Relaxed structures from a DFT study of a C vacancy near the interface of SiO2 on 4H-SiC(1-100)

They can include metastable forms and reference structures, such as a clean host or a free molecule. Learned potentials proposed many of the starting structures, and made any amorphous part.

A periodic cell (C79H4O69Si112, charge -3, net moment 1 μB), relaxed in r2SCAN:
264
Lattice="12.3112 0 0 0 10.0772 0 -0.1149 0.7693 25.09" pbc="T T T"
Si 7.586 5.211 0.194
Si 4.487 5.281 0.206
C 1.423 7.178 0.229
C 4.545 7.188 0.192
H 2.988 10.024 0.186
Si 1.423 5.289 0.313
C 10.676 7.03 0.337
Si 10.681 5.141 0.355
C 7.595 7.026 0.463
Si 2.975 2.785 1.134
C 9.1 4.541 1.146
C 6.027 4.569 1.054
Si 2.99 7.759 1.142
Si 6.073 7.764 1.147
Si 9.124 7.754 1.14
Si 12.237 2.647 1.163
Si 6.04 2.693 1.151
Si 9.13 2.7 1.227
C 12.247 4.535 1.173
C 2.978 4.677 1.194
Si 12.206 7.749 1.183
C 2.986 9.629 1.211
C 12.175 9.631 1.195
C 6.101 9.653 1.194
C 9.133 9.654 1.183
Si 4.533 0.204 2.049
C 1.473 2.086 2.033
C 4.493 2.104 2.021
Si 1.44 0.191 2.051
Si 7.61 0.188 2.104
Si 10.662 0.182 2.101
C 7.58 2.086 2.074
C 10.688 2.079 2.076
Si 6.053 5.224 2.894
Si 9.127 5.224 2.92
C 2.99 7.14 2.933
C 6.048 7.121 2.936
C 9.156 7.12 2.936
C 12.231 7.102 2.946
Si 12.229 5.201 2.956
Si 2.988 5.252 2.964
Si 1.458 2.708 3.827
Si 4.514 2.714 3.818
Si 7.6 2.71 3.838
Si 10.688 2.706 3.84
C 4.527 4.603 3.824
C 7.591 4.598 3.811
C 10.674 4.593 3.82
Si 1.454 7.748 3.841
Si 7.608 7.733 3.826
Si 10.683 7.732 3.836
Si 4.523 7.754 3.843
C 1.445 9.638 3.828
C 4.534 9.644 3.827
C 1.457 4.597 3.851
C 7.615 9.625 3.859
C 10.682 9.623 3.855
Si 2.991 0.187 4.721
Si 6.071 0.186 4.728
Si 9.153 0.18 4.747
Si 12.224 0.187 4.732
C 2.989 2.085 4.713
C 6.06 2.083 4.702
C 9.148 2.079 4.721
C 12.227 2.084 4.711
Si 1.45 5.23 5.636
Si 4.528 5.233 5.615
Si 7.607 5.227 5.603
Si 10.686 5.229 5.605
C 1.456 7.124 5.618
C 4.519 7.128 5.626
C 7.609 7.119 5.603
C 10.685 7.118 5.598
Si 2.987 2.719 6.493
Si 6.074 2.705 6.479
Si 9.165 2.702 6.504
Si 12.226 2.713 6.493
C 2.997 4.608 6.521
C 6.068 4.594 6.481
C 9.154 4.591 6.487
C 12.214 4.598 6.5
Si 6.073 7.743 6.507
Si 9.155 7.738 6.505
Si 12.219 7.742 6.507
C 2.997 9.635 6.492
C 6.081 9.633 6.496
C 9.167 9.628 6.51
C 12.234 9.634 6.494
Si 2.975 7.745 6.553
C 4.536 2.083 7.342
C 1.446 2.097 7.354
C 7.618 2.075 7.361
C 10.704 2.078 7.398
Si 1.461 10.287 7.378
Si 4.538 10.26 7.378
Si 7.629 10.255 7.388
Si 10.712 10.254 7.414
C 12.199 7.115 8.245
Si 2.981 5.236 8.335
Si 6.071 5.226 8.262
Si 9.173 5.225 8.279
Si 12.22 5.233 8.299
C 6.079 7.117 8.277
C 9.158 7.115 8.266
C 2.963 7.128 8.355
Si 1.436 2.702 9.148
Si 4.546 2.712 9.105
Si 7.631 2.697 9.137
C 7.615 4.584 9.105
C 4.561 9.619 9.14
C 1.477 9.698 9.122
Si 10.722 2.703 9.198
C 1.432 4.578 9.172
C 4.56 4.599 9.19
C 10.69 4.582 9.209
Si 4.544 7.732 9.2
Si 7.635 7.732 9.173
Si 10.7 7.713 9.221
Si 1.352 7.814 9.238
C 7.649 9.621 9.153
C 10.737 9.618 9.18
C 3.01 2.061 9.933
C 6.074 2.065 9.965
C 9.163 2.054 10.024
Si 3.027 10.237 10.033
Si 6.102 10.254 10.009
C 12.254 2.09 10.119
Si 9.206 10.243 10.05
Si -0.028 10.261 10.104
Si 7.629 5.22 10.857
Si 1.356 5.238 10.984
Si 4.591 5.233 11.013
Si 10.704 5.244 11.031
C 4.585 7.126 10.984
C 7.657 7.112 10.957
C 10.72 7.084 10.959
Si 0.624 7.543 11.511
Si 3.002 2.715 11.635
Si 6.053 2.675 11.717
Si 9.209 2.64 11.805
C 9.105 4.517 11.771
C 2.996 4.592 11.775
C 0.073 9.569 11.837
C 3.121 9.628 11.826
C 9.235 9.639 11.827
C 6.147 9.666 11.776
C 6.184 4.545 11.867
Si 3.005 7.739 11.936
Si 6.144 7.789 11.857
Si 9.238 7.76 11.859
Si -0.048 2.7 11.965
C 12.184 4.54 11.991
C 4.516 2.108 12.595
C 7.59 2.089 12.627
C 1.605 2.035 12.689
C 10.716 1.972 12.72
Si 1.58 10.213 12.687
Si 10.834 10.162 12.738
Si 4.612 10.305 12.66
Si 7.676 10.298 12.665
O 0.115 7.098 13.11
O 8.694 4.911 13.152
O 3.436 6.906 13.359
Si 7.152 4.421 13.509
Si 3.006 5.343 13.481
O 6.402 7.498 13.491
O 9.002 7.527 13.51
Si 0.111 5.55 13.564
H 10.649 2.337 13.754
O 7.301 2.809 13.89
O 2.136 2.501 13.997
Si 3.777 2.772 14.124
H 4.658 9.851 14.068
O 1.569 5.219 14.209
O 1.76 9.702 14.239
O 7.653 9.708 14.194
Si 7.7 8.077 14.33
O 10.863 9.735 14.342
O 4.017 4.388 14.353
O 11.413 5.304 14.827
O 6.678 5.108 14.862
O 4.276 2.069 15.478
Si 1.804 8.998 15.679
O 2.821 7.73 15.821
O 7.714 7.82 15.942
Si 11.233 9.401 15.873
O 0.284 8.524 16.013
O 11.141 3.161 16.329
Si 11.415 4.764 16.337
Si 6.173 5.165 16.38
O 5.159 6.428 16.458
O 10.022 8.679 16.644
O 11.538 0.662 16.732
Si 4.072 7.543 16.842
O 2.33 10.103 16.772
Si 4.264 2.848 16.889
O 5.551 3.795 16.982
O 3.022 3.876 17.022
O 0.526 4.972 17.14
O 4.695 9.059 17.06
O 10.208 5.441 17.157
O 7.503 5.261 17.251
Si 8.565 8.342 17.254
Si 11.759 2.09 17.371
O 1.002 2.447 17.661
Si 3.656 10.167 17.711
Si 1.615 3.946 17.785
O 4.221 1.599 17.929
Si 8.857 5.526 18.039
O 7.858 9.616 18.025
O 3.443 7.118 18.281
O 8.73 7.134 18.364
O 11.076 2.265 18.827
O 8.922 4.363 19.184
O 3.318 9.611 19.2
O 1.969 4.327 19.317
Si 8.191 10.183 19.546
Si 3.602 8.055 19.598
O 9.791 9.833 19.562
O 8.005 1.764 19.807
O 12.174 8.325 20.01
O 5.117 7.909 20.098
Si 11.387 2.233 20.422
Si 8.638 3.236 20.35
Si 11.028 9.396 20.522
O 2.44 7.595 20.608
O 7.273 9.313 20.599
Si 1.318 4.409 20.793
O 11.781 0.724 20.859
O 0.262 3.2 20.915
O 0.557 5.839 20.903
Si 0.869 7.432 20.955
O 10.017 2.776 21.077
Si 6.325 8.083 21.192
O 7.012 6.612 21.262
O 7.859 4.124 21.485
O 10.297 8.716 21.73
O 2.481 4.184 21.93
Si 7.929 5.625 22.186
O 9.42 6.293 22.241
O 0.666 7.947 22.463
O 5.455 8.296 22.545
Si 9.55 7.852 22.849
O 2.913 8.985 23.166
O 8.123 8.345 23.261
Si 2.722 4.527 23.497
Si 1.365 8.793 23.636
Si 4.459 8.902 23.64
O 7.402 5.461 23.725
O 0.712 10.303 23.682
O 4.933 10.473 23.747
O 4.063 5.437 23.773
O 10.433 0.846 23.879
O 7.58 0.917 23.879
O 1.419 5.424 23.894
O 10.709 8.068 24.016
H 10.624 5.446 24.053
Si 11.918 1.022 24.567
Si 6.117 1.102 24.587
Si 9.011 1.188 24.605
O 2.816 3.273 24.567
O 12.158 2.643 24.77
O 5.884 2.713 24.767
O 9.043 2.816 24.819

A periodic cell (C79H4O69Si112, charge -3, net moment 1 μB), relaxed in r2SCAN:
264
Lattice="12.3112 0 0 0 10.0772 0 -0.1149 0.7693 25.09" pbc="T T T"
Si 7.598 5.213 0.189
Si 4.506 5.284 0.199
C 1.44 7.182 0.22
C 4.563 7.191 0.181
H 3.001 10.031 0.178
Si 10.7 5.144 0.345
Si 1.441 5.292 0.306
C 10.688 7.033 0.323
C 7.618 7.032 0.442
C 6.044 4.573 1.049
Si 6.058 2.696 1.141
Si 2.991 2.787 1.132
C 9.118 4.545 1.135
Si 3.008 7.764 1.129
Si 6.097 7.768 1.127
Si 9.143 7.757 1.134
Si 9.149 2.704 1.22
Si 12.254 2.652 1.157
C 12.264 4.539 1.166
C 2.995 4.68 1.185
Si 12.22 7.753 1.168
C 3.002 9.633 1.202
C 12.191 9.635 1.189
C 6.12 9.657 1.184
C 9.152 9.658 1.178
Si 1.456 0.195 2.045
Si 4.55 0.209 2.038
C 1.488 2.089 2.028
C 4.511 2.106 2.012
Si 7.628 0.193 2.095
Si 10.68 0.187 2.097
C 7.598 2.09 2.066
C 10.706 2.084 2.072
Si 6.074 5.227 2.88
Si 9.146 5.228 2.909
Si 12.245 5.205 2.946
C 3.009 7.144 2.918
C 6.077 7.126 2.912
C 9.178 7.124 2.927
C 12.246 7.106 2.931
Si 3.006 5.256 2.953
Si 1.474 2.713 3.821
Si 4.531 2.717 3.807
Si 7.617 2.716 3.83
Si 10.707 2.711 3.837
C 1.473 4.601 3.838
C 4.549 4.604 3.803
C 7.611 4.604 3.801
C 10.69 4.598 3.811
Si 7.631 7.738 3.812
Si 10.704 7.737 3.829
Si 1.47 7.75 3.826
Si 4.552 7.759 3.81
C 1.46 9.64 3.822
C 4.551 9.65 3.816
C 7.633 9.631 3.851
C 10.701 9.629 3.854
Si 3.005 0.194 4.713
Si 6.087 0.193 4.716
Si 9.169 0.187 4.741
Si 12.244 0.192 4.732
C 3.004 2.087 4.703
C 6.077 2.088 4.692
C 9.165 2.087 4.718
C 12.245 2.088 4.712
Si 1.471 5.23 5.625
Si 4.552 5.234 5.586
Si 7.628 5.234 5.591
Si 10.707 5.231 5.597
C 1.477 7.127 5.602
C 4.562 7.131 5.574
C 7.639 7.126 5.588
C 10.709 7.123 5.594
Si 3 2.715 6.486
Si 6.087 2.713 6.468
Si 9.179 2.714 6.5
Si 12.247 2.717 6.497
C 3.026 4.6 6.484
C 6.088 4.601 6.463
C 9.173 4.602 6.482
C 12.229 4.601 6.489
Si 3.029 7.75 6.486
Si 6.101 7.75 6.478
Si 9.179 7.747 6.495
Si 12.242 7.747 6.503
C 3.009 9.642 6.484
C 6.097 9.64 6.485
C 9.181 9.638 6.508
C 12.248 9.639 6.501
C 4.553 2.087 7.333
C 1.461 2.091 7.38
C 7.63 2.087 7.355
C 10.717 2.093 7.401
Si 1.471 10.261 7.409
Si 4.551 10.268 7.368
Si 7.64 10.269 7.381
Si 10.723 10.272 7.411
Si 6.088 5.233 8.242
C 3.065 7.127 8.227
C 6.121 7.127 8.243
Si 3.012 5.236 8.289
Si 9.192 5.234 8.275
Si 12.253 5.237 8.298
C 9.184 7.128 8.267
C 12.224 7.126 8.251
Si 4.551 2.721 9.095
Si 7.634 2.716 9.13
C 7.628 4.603 9.094
C 1.471 4.669 9.143
C 4.566 9.628 9.131
Si 10.734 2.725 9.202
Si 1.453 2.788 9.163
C 4.582 4.604 9.171
C 10.706 4.609 9.217
Si 1.496 7.652 9.177
Si 4.593 7.737 9.154
Si 10.711 7.745 9.198
Si 7.652 7.751 9.159
C 1.474 9.599 9.185
C 7.653 9.639 9.151
C 10.733 9.642 9.187
C 3.011 2.069 9.924
C 6.08 2.079 9.961
C 9.167 2.08 10.022
Si 3.02 10.227 10.03
Si 6.099 10.272 10.003
C -0.039 2.115 10.126
Si -0.037 10.266 10.11
Si 9.195 10.276 10.058
Si 7.621 5.24 10.845
C 4.71 7.127 10.933
C 7.664 7.14 10.944
Si 4.621 5.24 11.001
Si 1.543 6.073 10.986
C 10.637 7.148 10.994
Si 10.704 5.256 11.051
Si 2.964 2.804 11.599
Si 6.031 2.687 11.716
Si 9.187 2.685 11.796
C 9.086 4.554 11.755
C 3.004 4.697 11.754
Si 3.136 7.599 11.843
Si 12.244 7.646 11.844
Si 6.169 7.811 11.834
C 3.042 9.534 11.796
C 6.118 9.689 11.772
Si -0.036 2.829 11.943
C 6.192 4.554 11.859
Si 9.154 7.815 11.878
C -0.028 9.582 11.892
C 9.197 9.695 11.852
C 12.165 4.689 12.019
C 4.464 2.114 12.569
C 7.573 2.119 12.633
Si 4.548 10.287 12.635
C 1.578 2.06 12.652
C 10.713 2.077 12.714
Si 1.55 10.207 12.685
Si 7.626 10.337 12.682
Si 10.759 10.28 12.793
O 8.687 4.949 13.139
O 3.532 6.931 13.354
O 12.002 7.133 13.411
Si 7.147 4.453 13.5
Si 3.003 5.386 13.467
O 6.387 7.515 13.472
O 8.964 7.575 13.524
Si 0.027 5.543 13.634
H 10.638 2.467 13.739
O 7.294 2.845 13.891
O 2.086 2.521 13.968
H 4.605 9.853 14.047
Si 3.729 2.78 14.107
O 1.551 5.388 14.188
O 1.736 9.716 14.237
O 7.599 9.737 14.209
Si 7.652 8.105 14.344
O 3.958 4.39 14.371
O 10.825 9.856 14.397
O 6.672 5.139 14.853
O 11.407 5.112 14.898
O 4.214 2.052 15.454
Si 1.786 8.999 15.676
O 2.796 7.725 15.812
O 7.658 7.827 15.95
Si 11.202 9.397 15.903
O 0.263 8.533 15.994
O 11.078 3.069 16.441
Si 11.377 4.664 16.422
Si 6.152 5.155 16.368
O 5.128 6.408 16.454
O 9.991 8.615 16.61
Si 4.048 7.529 16.833
O 2.32 10.093 16.771
O 11.492 0.58 16.875
Si 4.24 2.826 16.868
O 5.527 3.772 16.932
O 2.991 3.837 17.049
O 4.682 9.04 17.044
O 0.486 4.891 17.216
O 10.178 5.398 17.201
O 7.469 5.235 17.263
Si 8.539 8.319 17.254
Si 11.738 2.022 17.472
O 0.992 2.37 17.707
Si 3.653 10.151 17.703
Si 1.596 3.874 17.832
O 4.233 1.577 17.909
O 7.869 9.609 18.026
Si 8.819 5.499 18.063
O 3.424 7.112 18.276
O 8.693 7.113 18.366
O 11.084 2.254 18.928
O 8.885 4.344 19.215
O 3.324 9.601 19.195
O 1.955 4.25 19.361
Si 3.612 8.045 19.595
O 9.808 9.828 19.565
Si 8.204 10.166 19.551
O 8.007 1.741 19.821
O 12.205 8.34 20.011
O 5.132 7.896 20.078
Si 8.618 3.212 20.38
Si 11.371 2.224 20.521
Si 11.036 9.38 20.534
O 2.46 7.588 20.617
O 7.286 9.288 20.593
Si 1.311 4.39 20.833
O 11.757 0.708 20.944
O 0.573 5.836 20.905
O 0.238 3.2 21.018
Si 0.887 7.43 20.956
O 9.986 2.769 21.142
Si 6.334 8.062 21.185
O 7.002 6.581 21.251
O 7.816 4.09 21.506
O 10.292 8.638 21.694
O 2.498 4.174 21.941
Si 7.905 5.596 22.189
O 9.403 6.247 22.249
O 0.677 7.947 22.463
O 5.448 8.283 22.525
Si 9.531 7.815 22.832
O 8.097 8.319 23.209
O 2.926 8.996 23.159
Si 2.742 4.525 23.502
Si 1.381 8.798 23.63
Si 4.474 8.902 23.628
O 7.383 5.449 23.729
O 0.729 10.307 23.68
O 4.96 10.471 23.733
O 4.084 5.435 23.77
O 10.452 0.847 23.872
O 7.604 0.914 23.872
O 1.438 5.425 23.889
H 10.649 5.447 24.044
O 10.685 8.065 23.998
Si 11.935 1.027 24.563
Si 6.138 1.104 24.576
Si 9.032 1.193 24.6
O 2.834 3.269 24.567
O 12.173 2.648 24.764
O 5.905 2.715 24.757
O 9.063 2.819 24.812

A periodic cell (C79H4O69Si112, charge +1, net moment 1 μB), relaxed in r2SCAN:
264
Lattice="12.3112 0 0 0 10.0772 0 -0.1149 0.7693 25.09" pbc="T T T"
Si 7.639 5.159 0.179
Si 4.54 5.267 0.166
C 7.777 7.064 0.201
C 1.5 7.172 0.237
C 4.617 7.18 0.155
H 3.044 10.017 0.176
Si 10.761 5.133 0.344
Si 1.49 5.282 0.307
C 10.755 7.025 0.372
C 6.089 4.566 1.047
Si 6.177 7.762 1.048
Si 6.11 2.682 1.134
Si 3.038 2.772 1.112
C 9.166 4.53 1.128
Si 3.067 7.75 1.125
Si -0.005 2.64 1.159
Si 9.197 2.686 1.226
C 0.001 4.525 1.174
C 3.046 4.664 1.18
Si 9.228 7.748 1.198
Si 12.293 7.749 1.182
C 3.054 9.618 1.2
C 6.18 9.644 1.16
C 9.206 9.642 1.181
C 12.245 9.627 1.195
Si 1.509 0.182 2.039
Si 4.605 0.192 2.017
C 1.54 2.075 2.031
C 4.562 2.09 2.001
Si 7.678 0.178 2.088
Si 10.735 0.173 2.097
C 7.645 2.074 2.07
C 10.755 2.068 2.078
Si 3.057 5.236 2.941
Si 6.124 5.204 2.866
Si 9.194 5.198 2.912
Si 12.294 5.187 2.945
C -0.014 7.088 2.947
C 3.065 7.124 2.919
C 6.165 7.104 2.852
C 9.224 7.095 2.954
Si 1.524 2.691 3.813
Si 4.582 2.695 3.791
Si 7.663 2.691 3.827
Si 10.752 2.688 3.836
C 1.522 4.58 3.841
C 4.598 4.585 3.8
C 7.657 4.58 3.801
C 10.74 4.576 3.82
Si 1.524 7.732 3.82
Si 4.619 7.738 3.771
Si 7.68 7.722 3.809
Si 10.763 7.717 3.841
C 1.51 9.619 3.826
C 4.606 9.627 3.805
C 7.682 9.609 3.85
C 10.748 9.605 3.861
Si -0.021 0.166 4.725
Si 3.058 0.169 4.693
Si 6.136 0.172 4.703
Si 9.215 0.165 4.738
C -0.018 2.064 4.718
C 3.054 2.064 4.701
C 6.122 2.066 4.691
C 9.21 2.063 4.724
Si 1.515 5.205 5.61
Si 4.602 5.208 5.571
Si 7.67 5.209 5.58
Si 10.745 5.204 5.596
C 1.522 7.101 5.614
C 4.616 7.106 5.564
C 7.686 7.101 5.594
C 10.762 7.096 5.628
Si -0.03 2.682 6.488
Si 3.052 2.681 6.468
Si 6.133 2.687 6.455
Si 9.215 2.686 6.494
C 3.062 4.572 6.488
C 6.129 4.575 6.463
C 9.212 4.577 6.485
C 12.278 4.575 6.503
Si -0.016 7.723 6.512
Si 3.08 7.726 6.455
Si 6.15 7.729 6.463
Si 9.221 7.726 6.503
C -0.024 9.607 6.514
C 3.054 9.613 6.483
C 6.141 9.616 6.481
C 9.223 9.613 6.517
C 4.596 2.06 7.33
Si 4.6 10.244 7.348
C 1.503 2.051 7.372
C 7.669 2.063 7.361
C 10.757 2.065 7.409
Si 1.511 10.231 7.38
Si 7.678 10.247 7.375
Si 10.757 10.243 7.414
Si 6.134 5.207 8.226
C 3.092 7.094 8.246
C 6.163 7.099 8.238
Si 3.075 5.195 8.26
Si 9.211 5.209 8.261
Si 12.259 5.194 8.28
C -0.012 7.088 8.342
C 9.231 7.103 8.292
Si 1.487 2.662 9.136
Si 4.601 2.685 9.079
Si 7.666 2.692 9.126
C 1.5 4.573 9.141
C 7.659 4.58 9.102
Si 1.563 7.717 9.08
Si 4.65 7.721 9.12
C 4.601 9.601 9.121
Si 10.751 2.683 9.195
C 4.614 4.577 9.167
C 10.728 4.58 9.21
Si 7.685 7.734 9.159
Si 10.743 7.732 9.234
C 1.507 9.572 9.195
C 7.683 9.618 9.154
C 10.76 9.613 9.208
C 3.056 2.029 9.92
C 6.11 2.056 9.968
C 9.195 2.064 10.033
Si 3.069 10.213 10.004
Si 6.132 10.252 9.998
C -0.01 2.059 10.132
Si -0.029 10.209 10.14
Si 9.21 10.259 10.067
O 1.831 6.986 10.732
Si 7.642 5.224 10.847
Si 1.513 5.173 10.884
C 4.689 7.097 10.911
C 7.661 7.123 10.947
Si 4.663 5.2 10.974
Si 10.694 5.244 11.003
C 10.662 7.123 11.038
Si 3.028 2.68 11.617
Si 6.06 2.663 11.721
C 3.029 4.591 11.741
Si 3.191 7.703 11.735
Si 9.195 2.679 11.802
C 9.112 4.546 11.777
Si 6.175 7.799 11.842
C 3.039 9.537 11.778
C 6.12 9.67 11.768
Si -0.019 2.759 11.933
C 6.2 4.536 11.861
C -0.033 4.7 11.885
Si 9.134 7.811 11.906
C 9.2 9.694 11.861
C -0.045 9.591 11.973
Si 11.901 7.743 12.308
C 4.495 2.082 12.605
C 7.591 2.111 12.645
C 1.599 2.048 12.655
C 10.725 2.116 12.732
Si 1.549 10.207 12.717
Si 4.576 10.26 12.663
Si 7.627 10.327 12.692
Si 10.727 10.312 12.83
O 8.692 4.942 13.147
O 3.198 6.948 13.166
Si 2.943 5.348 13.442
Si 7.149 4.447 13.531
Si 0.038 5.698 13.523
O 6.332 7.502 13.476
O 8.908 7.553 13.533
H 10.651 2.513 13.755
O 2.094 2.561 13.944
O 7.298 2.835 13.895
Si 3.741 2.79 14.139
H 4.593 9.797 14.063
O 1.501 5.396 14.152
O 1.762 9.734 14.245
O 7.562 9.724 14.206
O 3.947 4.43 14.326
Si 7.603 8.096 14.368
O 10.754 9.884 14.407
O 6.61 5.134 14.85
O 11.367 5.306 14.759
O 4.186 2.1 15.498
O 2.784 7.75 15.745
Si 1.754 9.014 15.694
O 0.207 8.543 15.913
Si 11.161 9.456 15.923
O 7.628 7.828 15.957
O 11.079 3.177 16.348
Si 11.358 4.782 16.311
Si 6.11 5.178 16.389
O 5.075 6.43 16.46
O 9.941 8.713 16.639
O 11.533 0.674 16.787
Si 3.985 7.545 16.842
O 2.252 10.101 16.792
Si 4.194 2.866 16.933
O 5.497 3.796 16.962
O 2.972 3.914 17.075
O 0.48 5.012 17.072
O 10.141 5.489 17.087
O 4.61 9.053 17.089
O 7.447 5.283 17.232
Si 8.486 8.37 17.268
Si 11.706 2.118 17.416
O 0.943 2.499 17.674
Si 3.579 10.168 17.746
Si 1.541 4.002 17.806
O 4.151 1.598 17.943
Si 8.809 5.55 18.011
O 7.744 9.653 17.974
O 3.249 7.124 18.224
O 8.667 7.154 18.358
O 11.022 2.225 18.871
O 8.89 4.378 19.142
O 3.2 9.607 19.217
O 1.809 4.404 19.343
Si 8.007 10.221 19.509
Si 3.34 8.024 19.576
O 9.582 9.801 19.608
O 7.884 1.802 19.782
O 4.825 7.775 20.149
Si 8.564 3.26 20.31
O 11.7 8.174 20.33
Si 11.289 2.19 20.477
O 2.089 7.611 20.481
O 7.013 9.329 20.487
Si 10.68 9.394 20.722
Si 1.211 4.365 20.848
O 11.551 0.667 20.975
O 0.218 3.096 20.96
O 9.919 2.801 21.075
O 0.379 5.749 21.058
Si 0.606 7.355 21.066
Si 6.119 8.07 21.071
O 6.95 6.682 21.23
O 7.796 4.188 21.433
O 2.44 4.157 21.921
O 9.704 8.999 21.944
Si 7.817 5.656 22.154
O 9.256 6.44 22.341
O 5.501 8.327 22.537
O 0.609 7.904 22.574
Si 9.395 7.905 23.061
O 2.942 8.949 23.114
Si 2.747 4.502 23.474
Si 1.41 8.785 23.643
Si 4.479 8.918 23.614
O 4.1 5.41 23.746
O 7.328 5.47 23.705
O 0.782 10.303 23.688
O 4.968 10.484 23.742
O 7.655 0.889 23.859
O 10.504 0.862 23.888
O 1.463 5.414 23.898
O 8.017 8.246 23.904
H 10.703 5.483 24.025
O 10.668 8.127 24.049
Si 11.991 1.03 24.563
Si 6.179 1.107 24.552
Si 9.079 1.195 24.598
O 2.862 3.254 24.555
O 5.969 2.716 24.746
O -0.086 2.648 24.77
O 9.09 2.817 24.816
